Computed values

| Compound | Symmetry | System | Method | Remark | Result | measured |
|---|---|---|---|---|---|---|
| As4 Co3 La2 Mn1 | P-4m2, No. 115 | - | GGA-PBEsol | - | electronic DOS in a window of about ±0.2 eV centered on the Fermi energy 0.668 states/eV per atom; spin polarization around the Fermi energy 13.62 %; largest single-site spin moment (m_max) 2.931 μB | - |
| Ta9Ir | C2/m | +2% uniaxial strain along [010] | r²SCAN | - | volume per atom 17.7 A^3/atom | - |
| F6 Na1 Ta1 | P4_2/mcm, No. 132 | - | GGA-PBEsol | doubtful | m_e* 6.36 m₀ | - |
| rutile (TiO2) | - | - | BLYP | - | theoretical bandgap energy 1.83 eV | band gap 3.0 eV (rutile, direct) |
| Hf3 Se8 Ta1 | P-3m1, No. 164 | - | LDA | - | theoretical bandgap energy 0.00 eV | - |
| C4 N4 Nb1 Ta6 W1 | Fmm2, No. 42 | +2% strain along [010], no Poisson relaxation | HSE06 | - | electronic DOS in a window of about ±0.4 eV centered on the Fermi energy 0.352 states/eV per atom | - |
| Al2Ga4SbPAs4 | Cm | - | GGA-PBEsol | without LO-TO splitting | maximum zone-center phonon frequency (no LO-TO splitting) 406 cm^-1 | - |
| La3 Mg3 Ni1 Pd2 | P-62m, No. 189 | - | HSE06 | - | volume per atom 23.6 A^3/atom | - |
| Ni2 V1 Zn3 | P4/mmm, No. 123 | - | HSE06 | - | theoretical bandgap energy 0.00 eV | - |
| C1 O2 | P4_2/mnm, No. 136 | - | rVV10 | doubtful | directionally averaged hole effective mass (harmonic mean) 3.193 m₀ | - |
| Ir3 Se2 Te4 | C2/m, No. 12 | [100] axis strained uniaxially by +1.5% | HSE06 | - | theoretical bandgap energy 0.00 eV | - |
| RbNaPb2Bi2 | P3m1 | on the lattice of RbNaPb2Sb2 | HSE06 | doubtful: the gap is so narrow that the bands may be crossed or inverted | theoretical E_g (direct) 0.478 eV | - |